Within HSEsol, the (010) surface of Cd4HgSe2Te3 (R3m) (9.0 Å film) is found to have a theoretical band gap of 1.86 eV.

A zinc-on-indium substitution (Zn_{In}) in Mg₂Ag₂In (P4/mbm) (sublattice concentration 1/6) was studied in DFT (PBEsol) (remark: doubtful), where its substitution energy equals 0.46 eV.

A cobalt-on-tin substitution (Co_{Sn}) in ζ′-Au₅Sn (sublattice concentration 1/4) was studied in HSE12, where its spin polarization around the Fermi energy equals 0.34 %, its total spin moment per cell equals 2.05 Bohr magnetons and its maximum spin magnetic moment on a single atom equals 2.090 Bohr magnetons.

Within DFT (r2SCAN), a silver-on-iridium substitution (Ag_{Ir}) in L12 TaIr₃ (Pm3̄m) (sublattice concentration 1/24) is found to have a density of states N(E) averaged over approximately E_F ± 0.4 eV of 0.362 states/eV per atom.